BaSrSi [Pnma], at 300 K by r2SCAN -> κph ∥ a 1.1 W m-1 K-1, κph ∥ b 1.3 W m-1 K-1, κph ∥ c 1.3 W m-1 K-1
K2MgMo2O8·2H2O [P-1] by r2SCAN -> K-projected mean phonon frequency 130 cm-1, Mg-projected mean phonon frequency 299 cm-1, Mo-projected mean phonon frequency 292 cm-1, O-projected mean phonon frequency 423 cm-1, H-projected mean phonon frequency 1684 cm-1
Tl2GeO3 [Cmc21] by r2SCAN+rVV10 -> per-axis rms displacement of Tl atoms from equilibrium at 298 K 0.134 angstrom, per-axis rms displacement of Ge atoms from equilibrium at 298 K 0.098 angstrom, per-axis rms displacement of O atoms from equilibrium at 298 K 0.134 angstrom
AgP3S6 [P2/c], n-type carriers by HSE06 + SOC -> maximum power factor per unit relaxation time (PF/τ) at room temperature 11 ×10¹⁰ W/(m K² s), maximum power factor per unit relaxation time (PF/τ) at 600 K 24 ×10¹⁰ W/(m K² s), maximum power factor per unit relaxation time (PF/τ) at 900 K 32 ×10¹⁰ W/(m K² s)
Tb3CuSnS7 [P63] by r2SCAN -> per-axis rms displacement of Tb atoms from equilibrium at 0 K 0.037 angstrom, per-axis rms displacement of Cu atoms from equilibrium at 0 K 0.052 angstrom, per-axis rms displacement of Sn atoms from equilibrium at 0 K 0.038 angstrom, per-axis rms displacement of S atoms from equilibrium at 0 K 0.051 angstrom
PtS2 [R-3m], p-type carriers by HSE06 + SOC -> maximum power factor per unit relaxation time (PF/τ) at room temperature 27 ×10¹⁰ W/(m K² s), maximum power factor per unit relaxation time (PF/τ) at 600 K 56 ×10¹⁰ W/(m K² s), maximum power factor per unit relaxation time (PF/τ) at 900 K 77 ×10¹⁰ W/(m K² s)
La3Al5O12 [Ia-3d] by r2SCAN -> phonon cutoff frequency 804 cm-1, ⟨ωph⟩ 403 cm-1, Debye temperature from the first moment of the phonon density of states 773 K, widest phononic band gap 36 cm-1, zero-point energy correction 74.9 meV per atom, constant-volume specific heat capacity at 298 K 0.485 J g⁻¹ K⁻¹
La2ReO5 [I4/m], T/K = 600 by r2SCAN -> frequency at 50% cumulative lattice thermal conductivity for 100 nm grains 57 cm-1, frequency at 90% cumulative lattice thermal conductivity for 100 nm grains 307 cm-1
Zn2TeO5 [C2/c] by HSE06 -> ε_inf 3.86, index of refraction (n) 1.97, birefringence Δn 0.060, below-gap reflectance 0.106, electronic part of the polarisability (αel) 10.4 Å³ per formula unit
Lu2MoO6 [I-42m] by r2SCAN -> peak center of the strongest Raman line 961 cm-1, percent of the area under the Raman spectrum due to the strongest band 50, Raman efficiency dS/dΩ of the most intense line 460 ×10⁻⁹ per cm per sr, Raman scattering efficiency dS/dΩ summed over all modes 930 ×10⁻⁹ per cm per sr, isotropic average of the electronic dielectric tensor 4.00
β-ThCl4 by r2SCAN and r2SCAN+rVV10 -> frequency of the highest polar LO mode 298 cm-1
AgMgScF6 [P-31c] by r2SCAN -> ε_inf 2.27, lattice contribution to the static dielectric constant 4.15, index of refraction (n) 1.51, birefringence Δn 0.026, below-gap reflectance 0.041, electronic part of the polarisability (αel) 8.99 Å³ per formula unit